DFT results

We ran HSE on Hf2NbZn (space group P4/mmm) and found that its E_form is -0.04 eV atom⁻¹. We ran GGA-PBEsol on LuLiSTe (space group R-3m) and found that its Debye temperature from elastic wave velocities is 210.2 K. When BaTiAsPS8 (space group P3) is calculated with HISS (remark: doubtful: it includes the strain energy of another functional's geometry), the BaTiP2S8–BaTiAs2S8 mixing energy (P-3 endmembers as reference) is 1.479 meV per atom. We ran HSE on SbAsO4 (space group I41md) and found that its computed lowest direct band-gap energy E_dir is 3.315 eV and its directionally averaged hole effective mass (harmonic mean) is 0.827 m_e. We ran GGA-PBEsol on PtCdAg2 (space group P-6m2) and found that its E_form is -0.02 eV atom⁻¹. When SrLa2HfO6 (space group R-3) is calculated with HSE, the computed band gap Eg is 5.49 eV. We ran DSH on ZrS2 (zirconium disulfide) (space group R-3m) and found that its computed band gap Eg is 1.82 eV. When ZrS2 (P-3m1) is measured, the band gap is 1.7 eV. When Cs2HgPbCl6 (space group Fm-3m) is calculated with GGA-PBEsol, the directionally averaged hole effective mass (harmonic mean) is 0.453 m_e, the arithmetic mean of the Voigt and Reuss shear moduli is 9.04 GPa, the Young's modulus (Voigt–Reuss–Hill average) is 24.63 GPa, the elastic stiffness c11 is 49.28 GPa and the elastic stiffness c12 is 19.94 GPa. When Be2CuGaTe4 (space group I-42m) is calculated with r²SCAN, the low-frequency dielectric constant is 10.3. We ran HSE on NaLi3Sr2Se4 (space group Cm) and found that its bulk modulus K is 37 GPa. When Ti4InO2S (space group P-6m2) is calculated with SevenNet-l3i5 (machine-learned potential), the volume is 13.4 Å³/atom. We ran GGA-PBEsol on Al5InAs6 (space group P-31m) (uniaxially strained by -3% along [1-100], zero transverse strain) and found that its lowest zone-center optical phonon frequency (negative if imaginary) is 64.47 cm-1. When Sc2SbBi (space group P63/mmc) (under biaxial strain of +1% in the (0001) plane) is calculated with GGA-PBEsol, the lowest zone-center optical phonon frequency (negative if imaginary) is 57.50 cm-1. We ran WC on Au2HgSnS3Te (space group Cm) and found that its volume is 25.4 Å³/atom. We ran HSE on InB3P2Sb2 (space group P-4m2) and found that its computed band gap Eg is 0.53 eV. We ran r²SCAN on HfSnO4 (space group Cmmm) and found that its lowest zone-center optical phonon frequency (negative if imaginary) is 122.9 cm-1, its average lattice thermal conductivity at 300 K is 34.27 W m⁻¹ K⁻¹ and its average lattice thermal conductivity of the isotopically pure crystal at 300 K is 34.95 W m⁻¹ K⁻¹.